1. Ge1 Sn1 Zr1 (P2₁/m, #11): r²SCAN volume 24.4 Å3/atom